At the r2SCAN with HSE06 band edges + a hydrogenic model with r2SCAN's band mass level, Sb_Zn in Zn2SnO4 [P4_122] (4c Wyckoff site, 4 O neighbors, mean distance 1.99 Å) (remark: the host's gap may be too narrow) shows a transition level above valence band (+1/0) of 3.24 eV and a transition level below conduction band (+1/0) of 0.03 eV.
According to DFT-HSE06, nitrogen incorporated in place of oxygen in an amorphous oxide of In, Ga and Zn in the atomic ratio 5:1:6 (in place of an O atom that was bonded to four Zn atoms at 1.91, 1.93, 1.94 and 1.98 Å) (remark: a learned potential made the glass; not checked against measurements, and a related check on crystals missed; one site in one model) has a transition level above valence band (+1/-1) of 1.18 eV.
According to r2SCAN with HSE06 band edges, a germanium substitutional on dysprosium in cubic dysprosium oxide (substitutional site 8a, coordination number 6 with O ligands, mean bond length at the site 2.28 Å) (remark: the host's gap may be too narrow; this method missed its lab check; 4f levels left out) has a transition level above valence band (+1/-1) of 3.59 eV and a transition level below conduction band (+1/-1) of 1.87 eV.
According to DD-RSH-CAM, Re_La in A-La2O3 (remark: spin-orbit coupling matters here, and is left out; less sure for a partly filled d or f shell; r2SCAN misplaces the host's 4f levels; the host's gap may be too wide) has a transition level above valence band (+4/+3) of 2.11 eV, a transition level below conduction band (+4/+3) of 4.17 eV, a transition level above valence band (+3/+2) of 3.10 eV, a transition level below conduction band (+3/+2) of 3.18 eV, a transition level above valence band (+2/0) of 3.80 eV and a transition level below conduction band (+2/0) of 2.48 eV.
At the DFT-HSE06 level, Zn_In in InAl7N8 [Cm] (chemically ordered alloy) (remark: a charge may not be stable; a lower state may be missing; the host's gap may be too narrow; not checked against measurements) shows a transition level above valence band (+1/0) of 0.17 eV, a transition level below conduction band (+1/0) of 4.38 eV, a transition level above valence band (0/-1) of 0.85 eV and a transition level below conduction band (0/-1) of 3.70 eV.
At the r2SCAN+rVV10 with HSE06 band edges level, W_As in alpha-As2Te3 (4i lattice site, nearest-neighbour shell of 6 Te atoms, mean separation 2.87 Å) (remark: spin-orbit coupling matters here, and is left out; less sure for a partly filled d or f shell; a charge may not be stable; this method missed its lab check) shows a transition level above valence band (+3/+2) of 0.17 eV, a transition level below conduction band (+3/+2) of 0.59 eV, a transition level above valence band (+2/+1) of 0.18 eV and a transition level below conduction band (+2/+1) of 0.58 eV.
According to DD-r2SCAN, Rh_Hf in monoclinic HfO2 (net magnetization 0 μB (q = -3), 1 μB (q = -4), metastable geometry for q = -3) (remark: one charge is never the lowest (negative U)) has a transition level above valence band (-3/-4) of 5.14 eV and a transition level below conduction band (-3/-4) of 1.44 eV.
At the G0W0 from r2SCAN + r2SCAN relaxation energies level, Pd_i in rock-salt MgO (remark: a lower state may be missing; less sure for a partly filled d or f shell; the host's gap may be too narrow; not converged with the cell's size; not checked against measurements) shows a transition level above valence band (+2/+1) of 2.59 eV and a transition level above valence band (+1/0) of 3.72 eV.
At the dielectric-dependent range-separated hybrid r2SCAN level, free-standing MoSi2N4 monolayer with In at the Si site (remark: an unsure charge correction; such values missed their lab check) shows a transition level above valence band (-1/-2) of 3.02 eV, a transition level below conduction band (-1/-2) of -0.17 eV and a transition level relative to the vacuum level (-1/-2) of -3.01 eV.
According to DFT-HSE06, Se_O in B4 ZnO (remark: the host's gap may be too narrow) has a transition level above valence band (+2/0) of 0.32 eV and a transition level below conduction band (+2/0) of 2.23 eV.
According to rev-vdW-DF2, nickel atom replacing molybdenum in a free-standing 2H-MoSe2 monolayer (remark: such values missed their lab check) has a transition level above valence band (-1/-2) of 1.79 eV, a transition level below conduction band (-1/-2) of -0.30 eV and a transition level relative to the vacuum level (-1/-2) of -3.74 eV.
According to DD-RSH-CAM, Zn_Ge in orthorhombic GeSe (remark: a charge may not be stable) has a transition level above valence band (0/-2) of 1.18 eV and a transition level below conduction band (0/-2) of 0.11 eV.
At the HISS level, interstitial Ag in α-quartz SiO2 [P3221] (net spin 1 μB at charge 0 and 0 μB at charge -1, in a metastable form at charge -1) (remark: one charge is never the lowest (negative U); this method missed its lab check) shows a transition level above valence band (0/-1) of 6.74 eV and a transition level below conduction band (0/-1) of 2.24 eV.
At the dielectric-dependent range-separated hybrid r2SCAN level, an adatom of Li on free-standing monolayer 2H-MoS2 (remark: depends on the cell's size; a carrier spreads over the cell; such values missed their lab check) shows a transition level above valence band (+1/0) of 2.02 eV, a transition level below conduction band (+1/0) of 0.73 eV and a transition level relative to the vacuum level (+1/0) of -4.64 eV.
According to DFT-HSE06, Mg_Si in 3C-SiC [F-43m] (lowest-energy configuration for each charge state) (remark: not checked against measurements) has a transition level above valence band (0/-1) of 0.82 eV, a pressure coefficient of the transition level's height above the valence band (0/-1) of 2 meV/GPa and a pressure coefficient of the transition level's depth below the conduction band (0/-1) of -4 meV/GPa.
According to DFT-r2SCAN, N on O's site in amorphous In-Zn oxide (In:Zn = 1:1) (at an O site originally bonded to Zn at 1.96 Å, In at 2.02 Å, In at 2.14 Å) (remark: a learned potential made the glass; not checked against measurements, and a related check on crystals missed; one site in one model) has a transition level above valence band (+1/-1) of 0.83 eV.
According to DD-RSH-CAM + a hydrogenic model with r2SCAN's band mass, H_i in ZnInGaO4 [R3m] (remark: a lower state may be missing; the host's gap may be too wide; this method missed its lab check) has a transition level above valence band (+1/0) of 4.44 eV and a transition level below conduction band (+1/0) of 0.03 eV.
At the dielectric-dependent range-separated hybrid r2SCAN level, free-standing InSe monolayer with As at the In site (remark: such values missed their lab check) shows a transition level above valence band (+2/+1) of 0.57 eV, a transition level below conduction band (+2/+1) of 2.61 eV, a transition level relative to the vacuum level (+2/+1) of -6.38 eV, a transition level above valence band (+1/0) of 1.14 eV, a transition level below conduction band (+1/0) of 2.04 eV and a transition level relative to the vacuum level (+1/0) of -5.81 eV.
At the DD-RSH-CAM level, Cr_i in fluorite CeO2 (remark: a lower state may be missing; less sure for a partly filled d or f shell; r2SCAN misplaces the host's 4f levels; this method missed its lab check) shows a transition level above valence band (+4/+3) of 1.30 eV, a transition level below conduction band (+4/+3) of 3.83 eV, a transition level above valence band (+3/+2) of 4.17 eV and a transition level below conduction band (+3/+2) of 0.96 eV.
According to DFT-HSE06, Ru_i in cubic GaAs (remark: a lower state may be missing; spin-orbit coupling matters here, and is left out; less sure for a partly filled d or f shell; this method missed its lab check) has a transition level above valence band (+1/0) of 0.58 eV and a transition level below conduction band (+1/0) of 0.78 eV.
According to DFT-HSE06, Mn_Al in B3 AlAs (remark: less sure for a partly filled d or f shell; this method missed its lab check) has a transition level above valence band (0/-1) of 0.48 eV and a transition level below conduction band (0/-1) of 1.61 eV.
According to r2SCAN+rVV10 on r2SCAN geometries, an extra Ca atom in methyl-doped organosilicate glass (SiCOH) at one CH3 to three Si (ground-state site in each structural model, averaged over models) (remark: not checked against measurements; the glass is a bond-switching model) has a transition level above valence band (+2/0) of 3.65 eV.
At the DD-r2SCAN level, Bi on Si's site next to Zn on Si's site in diamond cubic Si [Fd-3m] (net spin 1 μB at charge 0 and 0 μB at charge -1) shows a transition level above valence band (0/-1) of 0.29 eV and a transition level below conduction band (0/-1) of 0.86 eV.
Measurements on Ge (Fd-3m) find a defect level below the conduction band of 0.228 eV (for Ti, double acceptor, -/2-, substitutional, apparent activation energy, DLTS) and a defect level below the conduction band of 0.228 eV (for Ti, double acceptor -/2-, substitutional, apparent activation energy, DLTS). At the DD-r2SCAN level, Ti_Ge in diamond-cubic Ge (net magnetization 1 μB (q = -1), 2 μB (q = -2), metastable geometry for q = -1) (remark: it has rearranged away from the named sites; a lower state was found; one charge would lose its carrier to a band; this level is far from its measurements) shows a transition level above valence band (-1/-2) of 0.81 eV and a transition level below conduction band (-1/-2) of -0.11 eV.